Formula & Space group & Case & Method & Result \\
\hline
Cu2CdGeSe3S & Cm & (010) surface, ending in CuSe over CuSe, from the bulk band edges & r2SCAN & ionization energy 5.61 eV \\
monoclinic Mg(BF$_{4}$)$_{2}$ & C2/m, #12 & - & r2SCAN+rVV10 & electron affinity of the monolayer 1.75 eV; layer thickness z$_{max}$ − z$_{min}$ from atomic coordinates 5.43 Å; centre-to-centre layer separation in the crystal 5.43 Å; min. interlayer contact length 2.83 Å \\
PbFe2(AsO4)2(OH)2 & C2/m & (001) surface, ending in half a plane of PbO2 over As, from the bulk band edges & HSE06 & ionization energy 7.61 eV \\
rhombohedral tantalum carbide (Ta$_{4}$C$_{3}$) & R3m, #160 & (10$\bar{1}$1) slab, Ta termination above C and C & r2SCAN & WF 3.93 eV \\